Calculated properties

compound  symmetry  case  method  remark  result
GaInP2  P1, #1  Si_Ga (site 2 of 2), site fraction 1/8  PBEsol  -  substitutional energy 1.3 eV
Mg2CdZn2O5  Imm2  Hg substituting for Zn (site 1 of 2), 1 in 10  r2SCAN  -  substitutional energy 2.8 eV
RhV(0 0 1)  P2/m, #10  6.5 Å thick film  r2SCAN  -  average DOS within approximately ±0.2 eV of the Fermi level 1.156 states/eV per atom
RuCu3Al8  Pm-3m  Zn substituting for Cu, 1 in 6  r2SCAN  -  substitutional energy 0.4 eV
O'3-sodium nickelate(1 0 0)  -  7.5 Å thick film  LDA  -  average DOS within approximately ±0.2 eV of the Fermi level 0.307 states/eV per atom; spin polarisation near the Fermi level -35.78 %; max. atomic spin moment ms 0.724 μ_B
Ru3CoNi2Al6  Amm2  -  PBEsol  doubtful  average DOS within approximately ±0.4 eV of the Fermi level 0.466 states/eV per atom
AlIn2Zr  I4/mmm, #139  Zn_Al, site fraction 1/9  r2SCAN  -  substitutional energy 0.3 eV
Al4Ga3CuBa2  P-4m2, #115  V_Ga^0 (5-fold site), periodic cell with 30 atoms  PBEsol  -  average DOS within approximately ±0.4 eV of the Fermi level 0.394 states/eV per atom